Relaxed structures from a DFT study of these cases:
- the sublimation Ca2(iPr-guan)4(s) → Ca2(iPr-guan)4(g); molecular crystal, hypothetical packing copied from the Sr analogue
- the sublimation 1/2 Ca2(iPr-guan)4(s) → CaC18H40N6(g); molecular crystal, hypothetical packing copied from the Sr analogue
- solid Ca2(iPr-guan)4; molecular crystal, hypothetical packing copied from the Sr analogue
- gaseous Ca2(iPr-guan)4; hypothetical packing copied from the Sr analogue
- gaseous CaC18H40N6, the monomer of Ca2(iPr-guan)4; hypothetical packing copied from the Sr analogue

They can include metastable forms, forms that only their symmetry keeps from distorting, and reference structures, such as a clean host or a free molecule. Many lattices were held, and may come from another functional.

The crystal (CaC18H40N6), relaxed in rev-vdW-DF2 with the lattice free:
{"group": "P-1", "cell": {"a": 9.815, "b": 11.494, "c": 21.279, "alpha": 88.68, "beta": 85.74, "gamma": 68.4}, "sites": [["C", "2i", 0.005, 0.8758, 0.6717], ["C", "2i", 0.0141, 0.5374, 0.8942], ["C", "2i", 0.0259, 0.6664, 0.8868], ["C", "2i", 0.0323, 0.1409, 0.8587], ["C", "2i", 0.0719, 0.6376, 0.347], ["C", "2i", 0.0735, 0.5315, 0.5932], ["C", "2i", 0.0755, 0.7223, 0.4539], ["C", "2i", 0.0857, 0.9341, 0.9107], ["C", "2i", 0.1223, 0.4491, 0.6514], ["C", "2i", 0.1447, 0.1909, 0.6038], ["C", "2i", 0.157, 0.1026, 0.3112], ["C", "2i", 0.1636, 0.4359, 0.8765], ["C", "2i", 0.1821, 0.5144, 0.6979], ["C", "2i", 0.1876, 0.0968, 0.2394], ["C", "2i", 0.206, 0.0731, 0.9444], ["C", "2i", 0.2061, 0.817, 0.0869], ["C", "2i", 0.2327, 0.3974, 0.1435], ["C", "2i", 0.2332, 0.7053, 0.043], ["C", "2i", 0.2491, 0.0113, 0.4429], ["C", "2i", 0.2652, 0.0943, 0.7992], ["C", "2i", 0.2702, 0.9859, 0.7571], ["C", "2i", 0.2715, 0.3564, 0.0278], ["C", "2i", 0.2856, 0.6988, 0.3365], ["C", "2i", 0.3104, 0.1693, 0.3747], ["C", "2i", 0.33, 0.7459, 0.2733], ["C", "2i", 0.3511, 0.823, 0.1056], ["C", "2i", 0.3527, 0.1674, 0.767], ["C", "2i", 0.3575, 0.3606, 0.4765], ["C", "2i", 0.3869, 0.1862, 0.0997], ["C", "2i", 0.3946, 0.7365, 0.5832], ["C", "2i", 0.4214, 0.6388, 0.3739], ["C", "2i", 0.457, 0.2515, 0.4343], ["C", "2i", 0.4593, 0.6382, 0.7562], ["C", "2i", 0.4738, 0.3574, 0.1816], ["C", "2i", 0.4813, 0.5609, 0.8672], ["C", "2i", 0.4955, 0.0275, 0.5939], ["Ca", "2i", 0.0895, 0.6421, 0.212], ["Ca", "2i", 0.2396, 0.3897, 0.3034], ["H", "2i", 0.0026, 0.9313, 0.8795], ["H", "2i", 0.0046, 0.7132, 0.4952], ["H", "2i", 0.0097, 0.3761, 0.3927], ["H", "2i", 0.0121, 0.4756, 0.0551], ["H", "2i", 0.0278, 0.4872, 0.5593], ["H", "2i", 0.0316, 0.8664, 0.6204], ["H", "2i", 0.0319, 0.9541, 0.6887], ["H", "2i", 0.0542, 0.9115, 0.9592], ["H", "2i", 0.0603, 0.68, 0.8375], ["H", "2i", 0.0772, 0.7893, 0.6936], ["H", "2i", 0.0788, 0.2568, 0.1004], ["H", "2i", 0.0915, 0.5924, 0.7217], ["H", "2i", 0.0951, 0.8104, 0.4596], ["H", "2i", 0.109, 0.6735, 0.917], ["H", "2i", 0.1279, 0.7051, 0.0282], ["H", "2i", 0.1307, 0.1893, 0.2186], ["H", "2i", 0.1391, 0.085, 0.4455], ["H", "2i", 0.1473, 0.0959, 0.5936], ["H", "2i", 0.1504, 0.0281, 0.2179], ["H", "2i", 0.1512, 0.9025, 0.0597], ["H", "2i", 0.1578, 0.3421, 0.8799], ["H", "2i", 0.168, 0.5479, 0.5688], ["H", "2i", 0.1734, 0.0726, 0.9954], ["H", "2i", 0.1805, 0.6433, 0.4543], ["H", "2i", 0.1856, 0.1892, 0.6505], ["H", "2i", 0.1918, 0.8584, 0.8955], ["H", "2i", 0.1951, 0.3204, 0.0064], ["H", "2i", 0.2001, 0.4485, 0.8275], ["H", "2i", 0.208, 0.7816, 0.3627], ["H", "2i", 0.2128, 0.9293, 0.7812], ["H", "2i", 0.2141, 0.3624, 0.6355], ["H", "2i", 0.2154, 0.1637, 0.9332], ["H", "2i", 0.2155, 0.0222, 0.7135], ["H", "2i", 0.2194, 0.2123, 0.5678], ["H", "2i", 0.2245, 0.0099, 0.3294], ["H", "2i", 0.2276, 0.4589, 0.0251], ["H", "2i", 0.235, 0.7953, 0.2455], ["H", "2i", 0.2404, 0.4491, 0.7342], ["H", "2i", 0.2429, 0.9278, 0.4199], ["H", "2i", 0.2473, 0.4407, 0.907], ["H", "2i", 0.2522, 0.3494, 0.4897], ["H", "2i", 0.2588, 0.553, 0.6734], ["H", "2i", 0.2807, 0.984, 0.4916], ["H", "2i", 0.2876, 0.6169, 0.0679], ["H", "2i", 0.2973, 0.2196, 0.7261], ["H", "2i", 0.3035, 0.7079, 0.0004], ["H", "2i", 0.3065, 0.0696, 0.227], ["H", "2i", 0.3168, 0.9989, 0.9364], ["H", "2i", 0.3221, 0.0513, 0.8418], ["H", "2i", 0.3228, 0.8152, 0.6133], ["H", "2i", 0.3308, 0.9037, 0.1368], ["H", "2i", 0.3331, 0.4493, 0.4505], ["H", "2i", 0.3374, 0.7346, 0.5407], ["H", "2i", 0.3394, 0.6639, 0.7638], ["H", "2i", 0.3412, 0.1266, 0.0747], ["H", "2i", 0.3607, 0.5924, 0.8738], ["H", "2i", 0.3654, 0.2353, 0.7995], ["H", "2i", 0.3772, 0.3213, 0.9989], ["H", "2i", 0.3846, 0.9237, 0.7439], ["H", "2i", 0.3853, 0.8116, 0.2807], ["H", "2i", 0.3883, 0.1605, 0.1496], ["H", "2i", 0.3945, 0.6096, 0.4213], ["H", "2i", 0.4076, 0.6672, 0.2446], ["H", "2i", 0.4084, 0.3677, 0.52], ["H", "2i", 0.4097, 0.6493, 0.6095], ["H", "2i", 0.4154, 0.7379, 0.1308], ["H", "2i", 0.4189, 0.8324, 0.0634], ["H", "2i", 0.4275, 0.984, 0.6211], ["H", "2i", 0.4523, 0.0535, 0.5468], ["H", "2i", 0.4632, 0.1029, 0.7503], ["H", "2i", 0.4753, 0.7406, 0.8353], ["H", "2i", 0.4763, 0.5375, 0.1488], ["H", "2i", 0.4764, 0.4354, 0.0867], ["H", "2i", 0.4767, 0.7043, 0.7209], ["H", "2i", 0.4775, 0.1649, 0.4622], ["H", "2i", 0.4778, 0.7047, 0.3792], ["H", "2i", 0.4835, 0.1156, 0.6182], ["H", "2i", 0.4943, 0.4572, 0.2639], ["H", "2i", 0.4987, 0.8356, 0.9202], ["H", "2i", 0.4998, 0.5554, 0.349], ["N", "2i", 0.0002, 0.5782, 0.3159], ["N", "2i", 0.0047, 0.7205, 0.3967], ["N", "2i", 0.0947, 0.4794, 0.1448], ["N", "2i", 0.0981, 0.0553, 0.9071], ["N", "2i", 0.1138, 0.1777, 0.8151], ["N", "2i", 0.1141, 0.8101, 0.1432], ["N", "2i", 0.1992, 0.2003, 0.3369], ["N", "2i", 0.2124, 0.6111, 0.325], ["N", "2i", 0.2971, 0.3169, 0.0923], ["N", "2i", 0.3125, 0.3964, 0.1935], ["N", "2i", 0.3532, 0.0578, 0.4104], ["N", "2i", 0.3828, 0.2479, 0.3779]]}

A free molecule (36 C, 2 Ca, 80 H and 12 N atoms), relaxed in rev-vdW-DF2:
130
pbc="F F F"
H 3.738 -1.823 4.748
H 4.765 -3.284 4.835
H 3.291 -3.168 5.841
H 2.45 -5.329 4.638
H 3.914 -5.399 3.614
H 2.299 -5.25 2.857
H -4.106 5.076 -3.529
H -2.51 5.851 -3.749
H -2.917 5.06 -2.193
H -2.182 2.471 -5.376
H -2.108 4.221 -5.74
H -3.69 3.428 -5.492
H -5.005 -0.227 0.384
H -5.368 -0.464 2.127
H -5.582 -1.806 0.968
H -2.385 -2.753 2.441
H -3.976 -3.409 1.931
H -3.869 -2.259 3.295
H 4.073 -0.524 -1.75
H 5.215 0.63 -1.022
H 4.698 0.84 -2.721
H 2.721 3.357 -0.924
H 4.123 3.095 -1.976
H 4.301 2.887 -0.21
H -1.039 -1.107 3.735
H -1.082 -1.832 5.367
H -0.793 -2.865 3.939
H 2.298 -0.152 5.295
H 0.82 -0.388 6.269
H 0.746 0.502 4.729
H 2.541 -5.396 0.309
H 4.112 -5.152 -0.507
H 2.712 -4.129 -0.929
H 4.145 -2.023 -0.381
H 5.526 -3.083 0.022
H 4.925 -1.891 1.215
H 1.488 2.972 -2.797
H 1.663 4.666 -3.353
H 0.502 3.569 -4.152
H -0.448 5.196 -0.263
H 1.121 5.584 -1.028
H 0.83 3.969 -0.302
H -2.906 0.247 -5.209
H -4.556 -0.288 -4.779
H -3.147 -0.908 -3.878
H -4.217 -0.069 -1.652
H -5.627 0.494 -2.598
H -4.741 1.629 -1.532
H -3.492 1.979 3.751
H -1.836 1.443 3.35
H -3.162 0.253 3.445
H -1.829 3.19 1.412
H -3.505 3.649 1.815
H -3.087 3.099 0.164
H 0.252 -2.925 -1.133
H -0.608 -4.466 -0.982
H 0.109 -3.731 0.463
H -3.455 -2.068 -1.393
H -2.707 -3.557 -2.024
H -1.907 -1.981 -2.274
H 2.868 0.249 2.447
H 3.702 1.792 2.751
H 3.966 0.941 1.208
H 0.173 2.889 2.012
H 1.403 2.748 3.301
H 0.494 1.308 2.766
H 3.091 -2.196 -2.511
H 2.478 -2.083 -4.182
H 1.413 -2.653 -2.877
H -0.351 -0.874 -3.389
H 0.663 -0.427 -4.778
H 0.151 0.822 -3.623
H 1.322 -2.494 5.104
H 4.146 -4.171 1.789
H -0.712 5.101 -2.689
H -4.136 2.003 -3.896
H -4.271 1.352 1.486
H -2.35 -3.379 0.415
H 2.396 2.934 1.02
H 2.518 0.195 -3.242
N 2.975 -3.491 3.753
N -2.506 3.721 -3.738
N -3.584 -1.391 1.396
N 3.249 1.348 -1.256
N 1.521 -1.668 3.164
N 2.441 -2.939 1.484
N -1.049 3.132 -1.929
N -2.37 1.492 -2.838
N -2.39 0.608 0.797
C 3.719 -2.916 4.849
C 2.912 -4.933 3.71
C -3.028 4.987 -3.283
C -2.635 3.445 -5.148
C -4.946 -0.937 1.216
C -3.444 -2.512 2.303
C 4.358 0.53 -1.716
C 3.611 2.739 -1.064
C -0.588 -1.877 4.382
C 1.217 -0.35 5.242
C 3.228 -4.637 -0.098
C 4.621 -2.599 0.427
C 0.941 3.849 -3.181
C 0.372 4.79 -0.877
C -3.569 -0.017 -4.37
C -4.629 0.777 -2.223
C -2.905 1.278 3.136
C -2.888 2.944 1.236
C -0.424 -3.505 -0.478
C -2.496 -2.58 -1.558
C 3.211 1.186 1.971
C 0.963 2.245 2.425
C 2.214 -1.937 -3.122
C 0.482 -0.225 -3.71
C 0.924 -1.658 4.498
C 3.625 -3.626 0.981
C -0.174 4.264 -2.206
C -3.68 1.141 -3.373
C -3.187 1.5 1.644
C -1.729 -2.746 -0.244
C 2.024 1.953 1.367
C 1.739 -0.5 -2.878
C 2.309 -2.691 2.797
C -1.976 2.77 -2.831
C -2.47 -0.717 0.871
N -1.421 -1.438 0.375
N 1.368 1.208 0.278
N 1.456 -0.249 -1.455
C 2.048 0.786 -0.812
Ca 0.931 -1.215 0.848
Ca -0.868 0.958 -0.982

A free molecule (36 C, 2 Ca, 80 H and 12 N atoms), relaxed in rev-vdW-DF2:
130
pbc="F F F"
H 3.317 -2.008 5.03
H 4.383 -3.428 5.22
H 2.714 -3.483 5.856
H 2.496 -5.566 4.332
H 4.087 -5.367 3.543
H 2.587 -5.296 2.568
H -1.973 4.17 -5.823
H -3.565 3.4 -5.561
H -2.067 2.433 -5.408
H -2.803 5.116 -2.304
H -3.983 5.101 -3.649
H -2.38 5.861 -3.878
H -4.985 -0.07 0.402
H -5.349 -0.18 2.157
H -5.574 -1.599 1.096
H -2.378 -2.443 2.647
H -3.959 -3.147 2.177
H -3.87 -1.893 3.449
H 4.127 -0.418 -1.794
H 5.269 0.731 -1.059
H 4.693 0.994 -2.732
H 2.748 3.413 -0.794
H 4.143 3.198 -1.866
H 4.338 2.927 -0.11
H -0.746 -3.509 3.326
H -0.919 -3.507 5.107
H 0.504 -4.258 4.341
H 0.092 0.042 4.62
H -1.147 -1.056 5.284
H -1.028 -0.796 3.52
H 3 -5.244 0.246
H 4.58 -4.815 -0.469
H 3.106 -3.918 -0.932
H 4.294 -1.691 -0.216
H 5.744 -2.651 0.195
H 4.995 -1.579 1.417
H 1.604 2.976 -2.761
H 1.802 4.651 -3.367
H 0.657 3.532 -4.161
H -0.395 5.302 -0.363
H 1.207 5.637 -1.083
H 0.861 4.055 -0.309
H -4.479 -0.294 -4.74
H -3.082 -0.894 -3.806
H -2.821 0.209 -5.176
H -4.166 0.033 -1.623
H -5.561 0.581 -2.6
H -4.669 1.74 -1.566
H -3.564 2.307 3.645
H -1.901 1.726 3.347
H -3.248 0.564 3.437
H -1.763 3.378 1.351
H -3.446 3.889 1.653
H -2.96 3.266 0.045
H 0.23 -2.898 -0.98
H -0.66 -4.403 -0.723
H 0.092 -3.61 0.667
H -1.919 -1.973 -2.14
H -3.461 -1.98 -1.245
H -2.747 -3.518 -1.796
H 2.864 0.21 2.498
H 3.722 1.728 2.842
H 3.982 0.906 1.282
H 0.191 2.855 2.098
H 1.431 2.74 3.379
H 0.545 1.283 2.855
H 2.522 -2.071 -4.106
H 1.517 -2.615 -2.742
H 3.192 -2.104 -2.453
H 0.689 -0.469 -4.726
H 0.152 0.799 -3.603
H -0.3 -0.903 -3.314
H 1.142 -2.062 5.265
H 4.38 -3.921 1.865
H -0.589 5.116 -2.785
H -4.039 2.025 -3.937
H -4.251 1.6 1.377
H -2.361 -3.209 0.629
H 2.449 2.939 1.134
H 2.538 0.248 -3.222
N 2.921 -3.592 3.731
N -2.388 3.732 -3.809
N -3.572 -1.172 1.492
N 3.286 1.42 -1.202
N 1.37 -1.845 3.145
N 2.588 -2.844 1.481
N -0.955 3.175 -1.971
N -2.289 1.528 -2.845
N -2.364 0.787 0.8
C 3.343 -3.105 5.023
C 3.035 -5.02 3.531
C -2.512 3.417 -5.211
C -2.906 5.013 -3.393
C -4.93 -0.72 1.282
C -3.436 -2.219 2.482
C 4.392 0.639 -1.729
C 3.641 2.807 -0.964
C -0.197 -3.413 4.279
C -0.444 -0.904 4.449
C 3.629 -4.406 -0.093
C 4.785 -2.267 0.583
C 1.072 3.842 -3.188
C 0.439 4.861 -0.931
C -3.492 -0.018 -4.333
C -4.562 0.864 -2.226
C -2.961 1.569 3.091
C -2.818 3.148 1.131
C -0.449 -3.419 -0.278
C -2.513 -2.52 -1.388
C 3.226 1.152 2.044
C 0.995 2.226 2.508
C 2.289 -1.89 -3.044
C 0.511 -0.241 -3.662
C 0.542 -2.066 4.332
C 3.861 -3.401 1.04
C -0.068 4.294 -2.259
C -3.599 1.176 -3.379
C -3.171 1.729 1.58
C -1.739 -2.622 -0.071
C 2.059 1.954 1.447
C 1.783 -0.459 -2.835
C 2.291 -2.758 2.786
C -1.879 2.8 -2.871
C -2.452 -0.531 0.936
N -1.409 -1.287 0.472
N 1.408 1.245 0.331
N 1.501 -0.19 -1.416
C 2.093 0.839 -0.766
Ca 0.977 -1.172 0.873
Ca -0.809 1.028 -0.958

A free molecule (18 C, 1 Ca, 40 H and 6 N atoms), relaxed in rev-vdW-DF2:
65
pbc="F F F"
H 2.203 2.368 3.441
H 3.552 3.461 3.015
H 3.891 1.897 3.809
H 5.361 1.385 1.738
H 4.91 2.889 0.885
H 4.538 1.298 0.154
H -2.333 -1.972 -3.601
H -4.106 -1.769 -3.7
H -3.416 -3.346 -3.221
H -4.408 -1.694 0.006
H -4.807 -3.078 -1.053
H -5.386 -1.44 -1.472
H 0.986 -2.25 2.352
H 2.336 -2.438 3.499
H 2.664 -1.961 1.81
H 0.77 0.863 4.503
H 1.177 -0.78 5.074
H -0.149 -0.536 3.904
H 3.838 1.643 -2.046
H 3.201 3.161 -2.74
H 2.227 1.665 -2.797
H 0.301 2.949 -1.666
H 1.305 4.418 -1.557
H 0.58 3.725 -0.08
H -2.119 2.596 -0.581
H -3.687 2.851 -1.388
H -2.418 1.886 -2.194
H -4.464 0.266 1.272
H -4.862 1.907 0.686
H -3.293 1.588 1.478
H -0.145 -2.772 -3.729
H 0.483 -4.287 -3.021
H 1.216 -2.718 -2.586
H 0.832 -3.296 -0.105
H 0.046 -4.831 -0.554
H -0.825 -3.65 0.464
H 2.829 -0.009 3.349
H 3.006 3.182 -0.237
H -4.188 0.425 -1.224
H -1.647 -3.598 -1.887
N 3.301 1.795 1.76
N -3.301 -1.795 -1.76
N 1.355 0.398 1.873
N 1.898 1.371 -0.138
N -2.313 -0.105 -0.375
N -0.94 -1.664 -1.36
C 3.235 2.401 3.071
C 4.586 1.852 1.099
C -3.285 -2.249 -3.133
C -4.536 -2.004 -1.038
C 1.965 -1.838 2.652
C 0.856 -0.192 4.2
C 2.931 2.251 -2.181
C 1.048 3.476 -1.046
C -2.881 2.117 -1.221
C -4.051 1.169 0.796
C 0.265 -3.228 -2.815
C -0.132 -3.756 -0.386
C 1.828 -0.355 3.029
C 2.286 2.591 -0.835
C -3.41 0.838 -0.555
C -0.704 -3.075 -1.639
C 2.183 1.187 1.164
C -2.183 -1.187 -1.164
Ca 0 0 0

A free molecule (18 C, 1 Ca, 40 H and 6 N atoms), relaxed in rev-vdW-DF2:
65
pbc="F F F"
H 2.657 -2.625 4.131
H 3.092 -1.006 3.489
H 4.256 -2.355 3.382
H 2.584 -4.493 2.311
H 4.019 -3.96 1.388
H 2.402 -3.952 0.617
H -1.307 3.45 -3.221
H -2.472 4.554 -2.417
H -3.008 3.504 -3.76
H -4.173 1.598 -0.821
H -4.698 2.059 -2.471
H -4.441 3.318 -1.229
H 4.016 0.245 -0.318
H 3.145 0.15 -1.875
H 4.78 -0.544 -1.726
H 3.869 -2.796 -2.555
H 2.217 -2.128 -2.66
H 2.52 -3.588 -1.692
H -0.274 0.961 3.482
H -1.279 -0.224 4.364
H -1.512 0.011 2.612
H -1.123 -2.492 2.195
H -0.927 -2.73 3.954
H 0.342 -3.284 2.831
H -4.288 -0.714 -0.449
H -3.019 -1.96 -0.447
H -4.274 -1.972 -1.718
H -1.224 -0.653 -3.518
H -2.475 -1.927 -3.549
H -1.21 -1.954 -2.292
H -2.362 3.884 0.216
H -1.157 5.014 0.885
H -1.181 3.31 1.42
H 1.302 3.134 0.797
H 1.307 4.817 0.211
H 1.818 3.494 -0.876
H 3.933 -2.233 -0.11
H 0.977 -1.138 3.982
H -3.379 0.195 -2.612
H -0.482 4.308 -1.4
N 2.686 -2.414 2.003
N -2.666 2.47 -1.976
N 1.948 -1.468 -0.064
N 0.961 -0.742 1.877
N -1.879 0.386 -1.113
N -0.487 2.206 -0.986
C 3.186 -2.085 3.319
C 2.942 -3.767 1.554
C -2.344 3.553 -2.877
C -4.063 2.349 -1.613
C 3.826 -0.393 -1.195
C 2.943 -2.615 -1.988
C -0.755 -0.028 3.416
C -0.392 -2.487 3.022
C -3.638 -1.319 -1.099
C -1.864 -1.291 -2.888
C -1.318 3.976 0.551
C 1.108 3.775 -0.082
C 3.198 -1.728 -0.766
C 0.284 -1.112 3.117
C -2.738 -0.431 -1.962
C -0.334 3.596 -0.563
C 1.864 -1.542 1.277
C -1.677 1.693 -1.358
Ca 0.236 0.14 -0.153
